Computed values

[r²SCAN] diamond-cubic Ge (space group Fd-3m), N on Ge's site next to interstitial O, at the measured lattice, charge +1, atom: Ge with 1 O at 1.76 Å, 1 N at 2.04 Å and 2 Ge at 2.51 Å, 1.8 Å from the defect: ground-state Bader charge of Ge = 0.96 e, shift in the QTAIM atomic charge of Ge from its value in the defect-free crystal = 0.96 e